Calculated properties

Within PBEsol+DMFT, Ni substituting for Co in Ir₇Co (space group Fm3̄m) (substitution level 1/4) is found to have a largest lasting moment of a d shell in the paramagnet of 0.870 μB and a largest instantaneous moment of a d shell of 1.681 μB.